DFT results

1. 2H-MoS₂ in P6₃/mmc, pair made of a missing Mo atom and a H interstitial, 2H polytype, at the measured lattice, charge -3: r2SCAN (remark: such values missed their lab check, which had only other elements; an unsure alignment) average initial-state S 2p core-level shift (CLS, binding-energy scale) from pristine bulk for 2 atoms in the shell 4.0 Å from the defect center, lower in value of the shell's 2 environments -2.16 eV, average initial-state S 2p core-level shift (CLS, binding-energy scale) from pristine bulk for 2 atoms in the shell 4.0 Å from the defect center, higher in value of the shell's 2 environments -0.41 eV, initial-state Mo 3d core-level binding-energy shift relative to the perfect crystal, averaged over 2 atoms 4.6 Å from the defect center -1.21 eV